[DFT-LDA] rhombohedral graphite (C) in R-3m, #166, isolated sheet, 1 layer: cleavage energy Ecl = 0.16 J m⁻²